{"formula": "ordered Sn0.75Ge0.25O2", "sg": "C222, orthorhombic", "xc": "rigid-ion Morse (force field)", "energy relative to the composition-weighted average of SnO2 and GeO2 in their I41/amd forms [meV/atom]": 26.96}